r²SCAN+rVV10 run on Mn2Ga2Se5 (P-3m1), nanosheet, 2-layer-thick film (remark: not the ground state) finished: work function = 4.07 eV
DFT-LDA run on La2ScZn (P4mm), (110) slab, d_slab = 7.5 Å (remark: doubtful: it includes the strain energy of another functional's geometry) finished: surface energy per unit area = 0.96 J m⁻²